{"compound": "ALD surface step MoO2Br2* + Zn* → MoO2Br* + ZnBr* on Mo(110) with 14.3 nm⁻² of preadsorbed Zn", "system": "1.12 nm² surface supercell", "method": "rev-vdW-DF2", "remark": "this method missed its lab check on clean surfaces' barriers; the clean surface's value is doubtful; the top lies below the separated reactants or products", "ΔE_TS relative to the clean surface (gas-phase reference for both) [eV]": 3.48}
{"compound": "4H-silicon carbide", "space_group": "P63mc", "system": "defect pair of silicon-site scandium and carbon-site fluorine (Sc(Si)–F(C)), 4H polytype, charge -1, spin 1/2, on the hexagonal site of Si and the quasi-cubic site of C, about Cs symmetry, nucleus: C with 4 Si at 1.84 to 1.90 Å, 3.55 Å from the atom with the most spin, mean of 2 alike", "method": "r2SCAN on HSE06 geometries", "remark": "in a test radical the isotropic part was over 25% off the all-electron value", "isotropic HFCC for ¹³C [MHz]": 11.9, "b(¹³C) (where A∥ = a + 2b) [MHz]": 2.42}
{"compound": "H atom transfer from adsorbed SiHI2 to the Si-terminated Mo5Si3(110) surface, leaving SiI2*", "method": "rev-vdW-DF2", "remark": "this method missed its lab check", "reaction barrier measured from the adsorbed reactant [eV]": 0.65}
{"compound": "a single Al adatom on bare α-Al2O3(0001)", "method": "r2SCAN+rVV10", "nearest-neighbour distance to O at the preferred adsorption site [Å]": 1.91, "vertical adatom height in the most favourable adsorption site, referenced to the clean surface's outermost atom [Å]": 1.12, "atoms-in-molecules (AIM) charge at the lowest-energy site [e]": 1.33, "abs(m_s) of the adatom from Hirshfeld partitioning, lowest-energy adsorption site [μ_B]": 0.09}
{"compound": "H-passivated Ge(001)-(2×1)", "system": "reaction GeH3SiH3(g) + H* → GeH3* + SiH4(g) (exchange with a surface group; the two bonds swap partners) at a surface Sn atom next to Ge, surface cell area 2.56 nm²", "method": "r2SCAN+rVV10", "TS distance between the Ge and Sn atoms that become bonded [Å]": 3.22, "TS distance between the Si and H atoms that become bonded [Å]": 1.63, "R(Ge-Si) in the transition-state geometry, bond broken [Å]": 2.72, "R(Sn-H) in the transition-state geometry, bond broken [Å]": 2.05, "ν_i(TS), lower bound [cm-1]": 290}
{"compound": "a-Ga-Zn-O (cation ratio Ga:Zn = 5:1)", "system": "O atom (bonded to 3 Ga; 2.77 Å from the defect) at an O vacancy (charge 0; the missing O was bonded to 3 Ga; nearest metals Ga at 1.5 Å, Ga at 1.5 Å, Ga at 2.4 Å, Ga at 2.9 Å and Ga at 3.3 Å)", "method": "HSE06 on r2SCAN geometries", "remark": "such values missed their lab check; a learned potential made the glass", "NQCC C_Q for ¹⁷O [MHz]": 6.20}
{"compound": "HZO", "space_group": "Pc", "system": "defect pair of hafnium-site tungsten and hafnium-site silicon (W(Hf)–Si(Hf)), polar orthorhombic phase, alternating Hf/Zr (001) layers, charge state -1, S = 3/2, approximately C1 symmetry", "method": "r2SCAN on HSE06 geometries", "summed spin population Σρ(Hf) [electrons]": 0.04, "summed spin population Σρ(O) [electrons]": 0.66, "summed spin population Σρ(Si) [electrons]": 0.00, "summed spin population Σρ(W) [electrons]": 2.13, "summed spin population Σρ(Zr) [electrons]": 0.17}
{"compound": "bare rhodium (111) substrate", "system": "band of the umbrella of CH3 bonded to O (one mode per cell) at the reacting site before the step OMe* + H* → MeOH (earlier: MeOH dissociates at a bond to H), 1.0 nm² supercell", "method": "rev-vdW-DF2", "remark": "such values missed their lab check in r2SCAN+rVV10", "harmonic frequency [cm-1]": 1395}
{"compound": "extra hydrogen atom in an interstitial position near the SiO2/SiC(1-100) boundary (4H polytype)", "system": "1.8 Å from interface 2 in a-SiO2, bonded to 1 O for q = +1 and to 1 C for q = -1", "method": "TASK", "remark": "one site in one model; shallow levels aren't counted; the H stays a proton, with its electrons on the stack's own atoms; its depth differs with its charge", "stable charge state at the VBM of 4H-SiC [e]": 1, "stable charge state at the CBM of 4H-SiC [e]": -1}
{"compound": "fluorine substituting for oxygen in amorphous InGaZnO4 generated with a cooling rate of 270 K/ps", "system": "O site, defect-free cell: d(O–Ga) = 1.88, 2.22 Å, d(O–In) = 2.18, 2.30 Å", "method": "r2SCAN", "remark": "a learned potential made the glass; not checked against measurements; one site in one model; may include the glass's own relaxation; includes a lasting rearrangement of the glass", "(-/+) CTL below the CBM [eV]": -0.38}
{"compound": "amorphous 3:2:1 indium-gallium-zinc oxide", "system": "O atom (neighbours Ga at 1.86 Å (which has 4 O), In at 2.14 Å (5 O), In at 2.17 Å (5 O); 2.06 Å from the defect) at an O vacancy (charge +2; the missing O was bonded to 3 In; nearest metals In at 2.0 Å, In at 2.3 Å, In at 2.4 Å, Ga at 3.1 Å and Ga at 3.4 Å)", "method": "LAK with a full core hole on r2SCAN geometries", "remark": "such values missed their lab check; a learned potential made the glass", "shift in the O K-edge absorption threshold with respect to the same atom without the defect [eV]": -0.24, "O K-edge NEXAFS centroid shift referenced to the same atom without the defect [eV]": 0.13}
{"compound": "a-HfO2 with 6.7 OH per nm², modified by swapping OH for Cl at 5.0 per nm²", "system": "recoil ejection of Cl from the surface, single trajectory, Cl bonded to 3 Hf atoms of the slab and 2.01 Å lower than the highest atom, given 7.69 eV of kinetic energy along the outward normal, 1.19 nm² supercell, T = 0 K", "method": "r2SCAN molecular dynamics", "remark": "the fragment may still share charge with the slab where its flight was stopped; a learned potential made the glass", "maximum restoring force F_max on Cl [eV/Å]": 2.50, "height of the Cl atom above its initial position when the force peaks [Å]": 0.97, "θ_exit (from the surface normal, as the Cl comes clear) [degrees]": 2, "lateral kinetic energy of the Cl atom as it clears the surface [eV]": 0.00, "instantaneous kinetic energy of the substrate atoms as the Cl breaks clear [eV]": 0.60, "maximum atomic displacement in the slab as the Cl atom clears the surface [Å]": 1.80}